Lu2OS2 [P21/c], at 10 GPa
functional: r2SCAN meta-GGA
longest distance from Lu to its first shell of neighbours: 2.193 Å
change in volume: -8.012 %